* bixbyite diindium trioxide, iron replacing indium (Fe_{In}), charge +2, spin 3/2, on the In site with 6 O at a mean 2.18 Å, about S6 symmetry, nucleus: In with 6 O at 2.17 to 2.23 Å, 5.07 Å from the atom with the most spin, mean of 6 alike: HSE06 hybrid DFT ¹¹⁵In nuclear quadrupole coupling constant 158 MHz, ηQ 0.26, Voronoi spin population of the atom 0.000 electrons
* indium gallium zinc oxide (P2/m, No. 10), magnesium-oxygen pair (Mg_{Zn}–Oᵢ), Ga and Zn ordered in rows, charge +1, spin 1/2, about Cs symmetry, nucleus: In with 6 O at 2.08 to 2.24 Å, 2.23 Å from the atom with the most spin, mean of 2 alike: HSE06 hybrid DFT ¹¹⁵In nuclear quadrupole coupling constant 195 MHz, ηQ 0.52, Voronoi spin population of the atom -0.001 electrons, Ns↑ − Ns↓ in the atom's PAW sphere -0.001 electrons, net p-electron spin within the atom's projector augmented-wave sphere -0.002 electrons